- amorphous SiO2 on amorphous InGaZnO4, O atom (bonded to 1 Si at 1.65 Å and 2 In at 2.15 to 2.18 Å; 3.9 Å from the defect's centre; 1.5 Å into the amorphous SiO2 from the interface) at an O vacancy with added H (charge +3; 1.8 Å into the amorphous InGaZnO4 from the interface) in a stack: HSE06 hybrid DFT (remark: one small model of the interface; includes a wider rearrangement of the stack; atoms move off their sites; the passivant doesn't stay bonded at the defect; a lower structure may be missing) IAO partial charge on O in the ground state -0.88 e